crystal & symmetry & case & functional & remark & result \\
\hline
RbMg2Hg2As3 & Pmmm & - & r²SCANh & - & calculated band gap 0.58 eV \\
SnBiSbTe$_{4}$ & P2/m & - & r²SCAN+rVV10 & - & volume 33.4 Å³ per atom \\
NiV$_{2}$O$_{6}$ (nickel metavanadate) & Amm2 & (010)-oriented surface, 10.7 Å thick layer & GGA-PBEsol & - & electron affinity 6.97 eV \\
ZrNi2Si & P63/mmc & (10-10) surface, 10.2 Å film & HSE & - & work function 3.51 eV \\
In2AsSb & P4/nmm & S substituting for As, 1 in 8 & HISS & - & density of states within about 0.4 eV of the Fermi level 0.254 states/eV per atom \\
Ba$_{2}$NbMoO$_{6}$ & Fm-3m & chromium-on-molybdenum substitution, site fraction 1/4 & PBEsol+DMFT & - & largest lasting moment of a d shell in the paramagnet 2.916 μB; largest instantaneous moment of a d shell 3.053 μB \\
K$_{3}$AuSn$_{4}$ & Pmmn & neutral gold monovacancy, 32 atoms per supercell & LC-ωPBE & doubtful: the run may have ended in a false, metastable or unconverged electronic or spin state & calculated widest gap near the Fermi level 0.937 eV; calculated gap between filled and empty levels 0.000 eV; net spin moment of the cell 0.000 μB; largest spin moment on one atom 0.050 μB \\
Ta2Co3Al3 & P-4m2 & Cu substituting for Co (next to 4 Al, 4 Co and 4 Ta), 1 in 12 & GGA-PBEsol & doubtful & lattice constant a 3.758 Å; lattice constant c 7.671 Å; mean distance from the doped site to its 12 nearest neighbours 2.680 Å; change in volume per atom 0.713 % \\